Simulation summary

r2SCAN+U run on Cs2MnO4 (Pnma) finished: mean atoms-in-molecules (AIM) charge on Cs = 0.89 e, mean atoms-in-molecules (AIM) charge on Mn = 1.99 e, mean atoms-in-molecules (AIM) charge on O = -0.95 e
r2SCAN+rVV10 run on monoclinic Sc2 Te1 (C2/m) finished: Sc–Te nearest-neighbor distance = 2.88 angstrom
r2SCAN+rVV10 run on Sr2SiSe4 (Ama2) finished: mean atomic volume = 28 Å³ per atom
HSE06 hybrid DFT run on monoclinic Bi1 O6 Sn1 Sr2 (P21/c) finished: theoretical band-gap energy = 0.0 eV